DFT results

Calculations on the reaction N-H* + RuCp2 → N-Ru(C5H5)* + CpH (RuCp2 = bis(cyclopentadienyl)ruthenium) at a full inhibitor layer of butanal (bound by butanal → C4H8O*; 0.9 per nm²) on amorphous Si3N4 with surface densities of 4.3 NH2 and 4.3 NH per nm² (1.16 nm² periodic slab model) with r2SCAN+rVV10 (remark: not checked against measurements; its edge-sharing tetrahedra may be unusually reactive; one patch of a glass that a learned potential made; the slab has a lower form) yield a transition-state energy relative to the separated reactants of 1.65 eV, a ΔE‡ (from the adsorbed state) of 2.57 eV, a shift of the transition-state energy by the inhibitor, inhibited less uninhibited surface, each at its best site of -0.11 eV, a reaction energy before product desorption, relative to the separated reactants of 0.91 eV and a ΔE_rxn (separated reactants → separated products) of 2.16 eV.
With rev-vdW-DF2//r2SCAN+rVV10, we obtain for the reaction HfCp(NMe2)3 → Hf(C5H5)(NMe2)2* + NMe2* (HfCp(NMe2)3 = (cyclopentadienyl)tris(dimethylamido)hafnium) at a full inhibitor layer of 1,3-dimethylimidazol-2-ylidene (bound by IMe → C5H7N2* + ½ H2; 3.4 per nm²) on W (110), bare (1.48 nm² periodic slab model) (remark: not checked against measurements; from a constrained structure, not a true saddle; the inhibitors move aside, over an unknown barrier) a transition-state energy relative to the separated reactants of 4.98 eV, a ΔE‡ (from the adsorbed state) of 5.68 eV and a shift of the transition-state energy by the inhibitor, inhibited less uninhibited surface, each at its best site of 7.36 eV.
With r2SCAN+rVV10, we obtain for the reaction [C2H3O2]* + Ru(cymene)(chd) → [C2H3O2]Ru(cymene)* + chd (Ru(cymene)(chd) = (1,3-cyclohexadiene)(p-cymene)ruthenium) at a full inhibitor layer of acetic acid (bound by AcOH + OH* → C2H3O2* + H2O; 3.4 per nm²), less one molecule per cell, on amorphous SiO2 with 4.1×10¹⁴ OH/cm² (1.45 nm² periodic slab model) (remark: not checked against measurements; from a constrained structure, not a true saddle; one patch of a glass that a learned potential made; the slab has a lower form; the true top may be higher) a transition-state energy relative to the separated reactants of 2.22 eV and a ΔE‡ (from the adsorbed state) of 3.15 eV.
With r2SCAN+rVV10, we obtain for the reaction P-O + HCl → P-Cl + H-O of one molecule with one P-O bond in P-doped amorphous SiO2 (PSG) with eight Si atoms for every P atom (simulation cell Si32P4O74) (single site picked for low TS energy, d(P–O) = 1.58 Å, attacked P coordination 4 O, leaving O coordination 1 P + 1 Si, ∠P–O–Si = 137°) (remark: barely checked against measurements; the glass is a bond-switching model; other bonds change too; probably about 0.2 eV too low, to judge by coupled cluster on molecules; the highest of 2 saddles) a transition-state energy relative to the gas-phase molecule and pristine glass of 1.21 eV and a reaction barrier measured from the molecule's most stable state beside the bond of 1.47 eV.